When CsK2RbN2O16Br2 in C222 is calculated with DFT (PBE), the average nearest-neighbor distance around Rb (CN = 12) is 3.211 Å.